DFT results

Q: What does r²SCAN+rVV10 give for the reaction S-S + HCl → S-Cl + H-S of one molecule with one S-S bond in amorphous GeS₂ network (at one 2.06 Å bond picked for a low product, with the attacked S bonded to 1 S and 1 Ge, and the leaving S to 1 S and 1 Ge at an angle of 114° to the bond, with the molecule beside it, before it reacts) (remark: a learned potential made the glass)?
A: The net charge on the attacked S by Bader partitioning is -0.29 e, the net Bader charge on the departing S is -0.30 e, the atoms-in-molecules (AIM) net charge of the molecule's chlorine is -0.37 e and the QTAIM charge of the transferred H atom is 0.32 e.